{"formula": "C5Si7", "sg": "P3m1", "case": "at 6 GPa", "xc": "GGA-PBEsol", "remark": "doubtful: the k-mesh, or the interpolation on it, may be too coarse", "ΔV/V0 [%]": -3.543}
{"formula": "WC-type niobium(III) nitride", "case": "at 8 GPa", "xc": "GGA-PBEsol", "ΔV/V0 [%]": -2.237}
{"formula": "tetragonal Zr2SrBaO6", "sg": "#123", "case": "at 4 GPa", "xc": "GGA-PBE", "ΔV/V0 [%]": -2.478}
{"formula": "Al2PBr", "sg": "P-6m2", "case": "at 8 GPa", "xc": "rev-vdW-DF2", "ΔV/V0 [%]": -15.89}
{"formula": "trigonal GaAl2NP2", "sg": "#156", "case": "at 1.5 GPa", "xc": "GGA-PBE", "ΔV/V0 [%]": -1.590}
{"formula": "paraelectric lithium metatantalate", "case": "at 8 GPa", "xc": "GGA-PBEsol", "ΔV/V0 [%]": -4.385}
{"formula": "trigonal Cd2AsCl", "sg": "#156", "case": "at 6 GPa", "xc": "GGA-PBEsol", "ΔV/V0 [%]": -16.89}
{"formula": "gallium mononitride", "case": "at 7.5 GPa", "xc": "GGA-PBE", "ΔV/V0 [%]": -3.944}
{"formula": "MoReS6", "sg": "P4/m", "case": "at 6 GPa", "xc": "GGA-PBEsol", "ΔV/V0 [%]": -4.242}
{"formula": "trigonal NiCoTiSi6", "sg": "#156", "case": "at 2.5 GPa", "xc": "GGA-PBE", "ΔV/V0 [%]": -1.672}
{"formula": "rhombohedral Nb5C2N3", "sg": "#166", "case": "at 4 GPa", "xc": "GGA-PBEsol", "ΔV/V0 [%]": -1.211}
{"formula": "tetragonal IrMoO6", "sg": "#123", "case": "at 10 GPa", "xc": "GGA-PBE", "ΔV/V0 [%]": -4.300}
{"formula": "CuPt-type In0.5Al0.5P", "case": "at 1 GPa", "xc": "GGA-PBEsol", "ΔV/V0 [%]": -1.271}
{"formula": "trigonal Mo2Hf4BN", "sg": "#164", "case": "at 8 GPa", "xc": "GGA-PBE", "ΔV/V0 [%]": -4.243}
{"formula": "1T-SnSSe", "case": "at 0.5 GPa", "xc": "PBE+D3(BJ)", "ΔV/V0 [%]": -1.656}
{"formula": "tetragonal vanadium(IV) oxide", "sg": "#87", "case": "at 5 GPa", "xc": "GGA-PBE", "ΔV/V0 [%]": -4.573}
{"formula": "tetragonal ordered Ti0.25Zr0.75O2", "sg": "#139", "case": "at 2 GPa", "xc": "r²SCAN", "ΔV/V0 [%]": -0.759}
{"formula": "rhombohedral GeSc2Se2Te2", "sg": "#166", "case": "at 3 GPa", "xc": "PBE+D3(BJ)", "ΔV/V0 [%]": -8.765}
{"formula": "tetragonal sodium lanthanum titanate", "sg": "#121", "case": "at 4 GPa", "xc": "GGA-PBEsol", "ΔV/V0 [%]": -2.085}
{"formula": "rhombohedral CrAgSSe", "sg": "#160", "case": "at 6 GPa", "xc": "GGA-PBE", "ΔV/V0 [%]": -7.038}
{"formula": "Pt2Si", "sg": "I4/mmm", "case": "at 10 GPa", "xc": "GGA-PBE", "ΔV/V0 [%]": -4.242}
{"formula": "tetragonal Sn2Pb3Se2Te3", "sg": "#107", "case": "at 2 GPa", "xc": "GGA-PBE", "ΔV/V0 [%]": -4.950}
{"formula": "Ruddlesden–Popper Ti3Ag2La2O10", "case": "at 2.5 GPa", "xc": "DFT-LDA", "ΔV/V0 [%]": -1.584}
{"formula": "trigonal Mo2W3HfN6", "sg": "#164", "case": "at 4 GPa", "xc": "GGA-PBEsol", "ΔV/V0 [%]": -1.055}
{"formula": "ScGaO3", "sg": "R3c", "case": "at 10 GPa", "xc": "GGA-PBE", "ΔV/V0 [%]": -5.176}
{"formula": "trigonal SnCdCu2O4", "sg": "#164", "case": "at 4 GPa", "xc": "GGA-PBEsol", "ΔV/V0 [%]": -3.739}
{"formula": "Sr2NbTiO6", "sg": "P4/mmm", "case": "at 2 GPa", "xc": "GGA-PBEsol", "ΔV/V0 [%]": -1.045}
{"formula": "trigonal Al8NAs4Sb3", "sg": "#156", "case": "at 1 GPa", "xc": "GGA-PBEsol", "ΔV/V0 [%]": -1.456}